First-principles data

InMoMg₂O₆ (R3)
functional: PBEsol+SOC
total magnetic moment per atom: 0.10 μB per atom